First-principles data

Task: estimate the LAK on r²SCAN geometries result for an In atom (bonded to 6 O at 2.08 to 2.35 Å) in amorphous InGaZnO4 of low density (5.53 g/cm³) (defect-free, quenched sample 3) (remark: such values missed their lab check, which had only other elements; a learned potential made the glass; the sign means little, as η is near 1).
Answer: C_Q(¹¹⁵In) -128 MHz

Q: What does r²SCAN on r²SCAN+rVV10 geometries give for a C atom (bonded to 2 N, and to Si of the surface) of intact adsorbed 1,3-dimethylimidazol-2-ylidene on a-SiO2 (4.1 OH/nm²) (coverage 0.69 per nm²) (remark: one small patch, and a learned potential made the glass; the surface is metastable, as it has a lower form; at best metastable, as a reacted form is lower)?
A: The ground-state Bader charge of C is 0.66 e, the Q_Bader of C (final state, incl. core-hole charge) is -0.21 e and the extra electrons in the adsorbate's Bader volumes with the core hole relative to the ground state (overestimate of charge transfer) is 0.16.